Within HSE, a single oxygen vacancy near the interface between (100)-oriented orthorhombic HfO2 and the amorphous SiO2 beneath it (5.7 Å into the orthorhombic HfO2 from interface 2, at a site bonded to 3 Hf, Fermi level at the VBM of orthorhombic HfO2, against O2 molecules) (remark: one site in one model; not checked against measurements) is found to have a defect formation energy in charge state +1 of 2.55 eV, a defect formation energy in charge state 0 of 6.63 eV, a defect formation energy in charge state -1 of 11.98 eV and a defect formation energy in charge state -2 of 17.27 eV. Within rev-vdW-DF2, CH2CH2OH on CH2CHCH2/Ru(0001) at a precoverage of 2.9 CH2CHCH2/nm² (slab area 1.02 × 10⁻¹⁴ cm² per cell) (remark: this method missed its lab check on clean surfaces) is found to have an E_f [CH4(g)/H2O(g)/H2(g) reference] of 1.48 eV and a change in E_ads with respect to the pristine surface (positive = less strongly bound) of 0.28 eV. the cyclo[CCHCH(O)CHCH] surface species on rhodium (100) was studied in r2SCAN+rVV10//rev-vdW-DF2 (remark: the same calculation in rev-vdW-DF2 missed its lab check), where its E_f [H2O(g)/CH4(g)/H2(g) reference] equals 5.61 eV. CH2OH adsorbed on Mo(110) precovered with 1.1 PhMe per nm² (slab area 1.75 × 10⁻¹⁴ cm² per cell) was studied in r2SCAN+rVV10//rev-vdW-DF2 (remark: the same calculation in rev-vdW-DF2 missed its lab check on clean surfaces), where its E_f [CH4(g)/H2O(g)/H2(g) reference] equals 0.71 eV. Within HISS, interstitial oxygen near the interface between amorphous ZrO2 and the underlying amorphous SiO2 (0.4 Å into the amorphous ZrO2 from interface 1, bonded to 1 O + 1 Zr at charge +2, bonded to 1 Si + 1 Zr at charge -2, Fermi level at the VBM of amorphous ZrO2, against O2 molecules) (remark: one site in one model; includes a wider rearrangement of the stack; not converged with the cell's size; not checked against measurements) is found to have a defect formation energy in charge state +2 of -1.15 eV, a defect formation energy in charge state +1 of -0.19 eV, a defect formation energy in charge state 0 of 1.52 eV, a defect formation energy in charge state -1 of 3.60 eV and a defect formation energy in charge state -2 of 5.19 eV. CH3N(CH2)NH/Pt(111) was studied in rev-vdW-DF2 (remark: this method missed its lab check), where its E_f [CH4(g)/NH3(g)/H2(g) reference] equals 2.57 eV. interstitial hydrogen near the interface between amorphous La2O3 and the underlying amorphous SiO2 (site 1.6 Å deep on the a-La2O3 side of interface 2, coordination 1 La + 1 O for q = +1, 3 La for q = -1, EF at the a-La2O3 VBM, chemical potential from molecular H2) was studied in HISS (remark: one site in one model; not checked against measurements), where its defect formation energy in charge state +1 equals -3.94 eV and its defect formation energy in charge state -1 equals 3.50 eV. Within RPBE//rev-vdW-DF2, the SiH3SiH2 adsorbate on the NiSi(111) slab with mixed Ni–Si termination and a pre-existing adlayer of 1.7 CH2CHCH2 units per nm² (slab area 1.16 × 10⁻¹⁴ cm² per cell) (remark: the same calculation in rev-vdW-DF2 missed its lab check on clean surfaces) is found to have a reaction energy of formation from gaseous SiH4 and gaseous H2 of -0.27 eV and a change in E_ads with respect to the pristine surface (positive = less strongly bound) of 0.11 eV. atomic H adsorbed on Al-terminated Al3Ti(110) precovered with 10.7 C per nm² (1.4 nm² cell) was studied in r2SCAN+rVV10//rev-vdW-DF2 (remark: the same calculation in rev-vdW-DF2 missed its lab check on clean surfaces; the surface itself rearranges; the layer rearranges into a lower form than its reference; the layer has a lower arrangement that the search missed; may include a further rebuilding of the surface), where its formation energy with H2(g) as the reference state equals -0.81 eV and its change in E_ads with respect to the pristine surface (positive = less strongly bound) equals -0.63 eV. Within DD-PBE0, O_i defect in amorphous In-Ga-Zn oxide, cation ratio In:Ga:Zn = 4:2:3 (at a site where it rests at charge 0 as a peroxide ion, with O bonded to In at 2.14 Å, In at 2.25 Å, In at 2.34 Å, and O bonded to In at 2.15 Å, Fermi level at the conduction band minimum, against ½O2) (remark: a learned potential made the glass; not checked against measurements, and a related check on crystals missed; one site in one model; includes a lasting rearrangement of the glass) is found to have a formation energy in charge state -2 of -1.07 eV. Within HSE, the N_O substitutional defect near the SiO2/GaN interface, polar-face model (6.0 Å into the amorphous SiO2 from interface 2, the N face, (000-1), of GaN against SiO2, at a site bonded to 2 Si, Fermi level at the VBM of GaN, against N2 molecules and O2 molecules) (remark: one site in one model; includes a wider rearrangement of the stack; not converged with the cell's size; not checked against measurements) is found to have a defect formation energy in charge state +2 of 2.57 eV. Within RPBE//rev-vdW-DF2, H on hfac-precovered Ir(211) (2.2 hfac nm⁻²) (1.82 nm² cell, hfac: hexafluoroacetylacetonate) (remark: the same calculation in rev-vdW-DF2 missed its lab check on clean surfaces) is found to have a formation energy with H2(g) as the reference state of -0.39 eV. A neutral Mo monovacancy in Mo3Si [Pm-3n, #223] was studied in optB86b-vdW on r2SCAN geometries (remark: not checked against measurements), where its defect formation energy with the Mo chemical potential set to bulk Mo equals 2.16 eV. interstitial H in amorphous In-Ga oxide (In:Ga = 2:1) (mean over 3 sites with 1 In + 1 Ga around the hydroxyl's O, Fermi level at the conduction band minimum, against ½H2) was studied in HSE (remark: a learned potential made the glass; not checked against measurements), where its formation energy in charge state +1 equals -1.18 eV. Within RPBE//rev-vdW-DF2, CH3N(C)CH2C(CH3)O adsorbed on Ni(111) (remark: the same calculation in rev-vdW-DF2 missed its lab check) is found to have a formation energy ΔEf with respect to gaseous CH4, NH3, H2O and H2 of 7.42 eV. Within optB88-vdW//rev-vdW-DF2, SiHI2(ads) on the mixed Si–Ti termination of C54-TiSi2(131) (unit cell edges a < b < c) (remark: the same calculation in rev-vdW-DF2 missed its lab check; some starts fell apart, so it may be short-lived) is found to have an E_f [HI(g)/SiH4(g)/H2(g) reference] of -3.91 eV. Hf(HN(CH3)2)(N(CH3)2)(NH2)Cp adsorbed on Hf/N-terminated HfN(100) was studied in r2SCAN+rVV10//rev-vdW-DF2 (remark: the same calculation in rev-vdW-DF2 missed its lab check; some starts fell apart, so it may be short-lived), where its formation energy w.r.t. Hf(s) + CH4(g) + NH3(g) + H2(g) equals 4.64 eV. Within optB88-vdW//rev-vdW-DF2, Ni(CO) on Ni-terminated δ-Ni2Si(100) (b < a < c setting) with 15.3 Si nm⁻² preadsorbed (slab area 1.05 × 10⁻¹⁴ cm² per cell) (remark: the same calculation in rev-vdW-DF2 missed its lab check on clean surfaces) is found to have a formation energy w.r.t. Ni(s) + CH4(g) + H2O(g) + H2(g) of 0.85 eV and a change in E_ads with respect to the pristine surface (positive = less strongly bound) of 0.02 eV. Within rev-vdW-DF2, RhCl adsorbed on Al/Rh-terminated RhAl(110) precovered with 5.9 Al(CH3) per nm² (1.01 nm² cell) (remark: this method missed its lab check on clean surfaces) is found to have a formation energy relative to Rh(s), HCl(g) and H2(g) of -1.39 eV and a change in E_ads with respect to the pristine surface (positive = less strongly bound) of -1.24 eV. atomic H adsorbed on Si-terminated tetragonal MoSi2(112) precovered with 7.3 H per nm² (1.65 nm² cell) was studied in optB88-vdW//rev-vdW-DF2 (remark: the same calculation in rev-vdW-DF2 missed its lab check on clean surfaces), where its formation energy with H2(g) as the reference state equals -0.26 eV. Within RPBE//rev-vdW-DF2, SiH2CH3 on the Co-precovered (20.5 atoms nm⁻²), Co/Si-terminated CoSi(100) surface (slab area 1.17 × 10⁻¹⁴ cm² per cell) (remark: the same calculation in rev-vdW-DF2 missed its lab check on clean surfaces; an adsorbed state may be short-lived) is found to have an E_f [CH4(g)/SiH4(g)/H2(g) reference] of -1.09 eV and a change in E_ads with respect to the pristine surface (positive = less strongly bound) of -0.85 eV. Within HSE, interstitial oxygen near the interface between amorphous SiO2 and the underlying amorphous InGaZnO4 (5.7 Å into the amorphous InGaZnO4 from interface 1, bonded to 1 In + 1 O + 1 Zn at charge +2, bonded to 2 Ga + 1 In + 1 Zn at charge -2, Fermi level at the VBM of amorphous InGaZnO4, against O2 molecules) (remark: one site in one model; not converged with the cell's size; an unsure charge correction; its depth differs with its charge; not checked against measurements) is found to have a defect formation energy in charge state +2 of -1.36 eV. interstitial H defect near the a-Al2O3/β-Ga2O3 interface with (-201) orientation (4.3 Å into the β-Ga2O3 from interface 1, bonded to 1 O at charge +1, bonded to 2 Ga at charge -1, Fermi level at the VBM of β-Ga2O3, against H2 molecules) was studied in HSE (remark: one site in one model; not checked against measurements), where its defect formation energy in charge state +1 equals -3.02 eV and its defect formation energy in charge state -1 equals 5.70 eV. Within r²SCAN, a germanium vacancy (V_Ge) in the vicinity of the Ge(001)-Al2O3 interface (0.6 Å into the Ge from interface 1, the upper (001) face of Ge against Al2O3, at a site bonded to 2 Ge + 2 O, Fermi level at the VBM of Ge, against Ge) (remark: one site in one model; includes a wider rearrangement of the stack; not converged with the cell's size; not checked against measurements) is found to have a defect formation energy in charge state -2 of 1.68 eV.